First-principles data

Compound  Space group  System  Method  Result
monoclinic VB3  C2/m, monoclinic  (111)-oriented surface, B-terminated, with B and V beneath  r2SCAN meta-GGA  outward displacement of the outermost B atoms relative to the slab centre -0.19 Å
tetragonal Zn2CuIr  P4/mmm, tetragonal  (111)-oriented surface, Zn2CuIr-terminated, with Zn2CuIr beneath  r2SCAN meta-GGA  outward displacement of the outermost Cu atoms relative to the slab centre -0.01 Å; outward displacement of the outermost Ir atoms relative to the slab centre -0.17 Å; outward displacement of the outermost Zn atoms relative to the slab centre 0.13 Å